DFT results

tetragonal TiGeO4 in P-421m, #113 by hybrid DFT (HSE06) => theoretical largest gap near E_F 3.238 eV, theoretical highest occupied to lowest unoccupied eigenvalue gap 3.238 eV
BaAl2Te4 in I422, (100) surface, 16.9 Å film by PBE+D4 => theoretical energy gap 1.70 eV
trigonal PtCrSb2 (platinum chromium antimonide) in P-3m1, #164 by MACE-MPA-0 (machine-learned potential) => Voigt–Reuss–Hill shear modulus 34.01 GPa, modulus of elasticity (Hill average) 90.25 GPa, C11 126.0 GPa, C12 74.23 GPa, C13 54.83 GPa, C33 163.0 GPa
rock-salt KH (001) surface, 5.6 Å thick layer by revPBE (remark: doubtful: it includes the strain energy of another functional's geometry) => specific surface energy 0.08 J m-2
hexagonal In2MnFeO6 (indium manganese iron oxide) in P-6m2, #187, tin replacing indium, doped with 25% tin by DFT (PBEsol) (remark: not the ground state; doubtful) => mean density of states in a window of roughly ±0.4 eV centred on E_F 0.251 states/eV per atom, spin polarisation near the Fermi level -46.64 %, total spin moment m_s of the cell 9.21 Bohr magnetons, largest local spin magnetic moment μ_spin 3.629 Bohr magnetons
monoclinic ordered In1.5Al0.5BSb3 in P2, #3, tin replacing antimony (next to 1 B), substituted fraction x = 1/12 by DFT (PBEsol) => substitution energy E_sub 0.32 eV
tetragonal BiSbV2O8 in P422, #89 by DFT (PBEsol) => theoretical energy gap 0.73 eV
α-SnO in P4/nmm, #129, 2D sheet, 2 layers thick by PBE+D3 => electron affinity χ 3.50 eV [measured: SnO (P4/nmm): electron affinity = 3.8 eV (printed film about 4 nm thick, UPS)]
hexagonal Mg5Pb intermetallic in P-62m, #189 by DFT (PBEsol) => atomic volume 23.4 Å3/atom
orthorhombic HgPdCs2I3Cl3 in Fmm2, #42 by DFT (PBE) => average distance between each I atom and its closest neighbour 2.658 Å
trigonal Ge3N4 in P31c, #159, neutral germanium vacancy defect (site 2 of 2), 28-atom simulation cell, N-rich chemical potentials by DFT (PBE) => E_form 8.92 eV
monoclinic Zr2TiPdSi4 (zirconium titanium palladium silicide) in Pm, #6, gallium replacing silicon (site 2 of 4), doped with 6.25% gallium by DFT (r2SCAN) => mean density of states in a window of roughly ±0.4 eV centred on E_F 0.509 states/eV per atom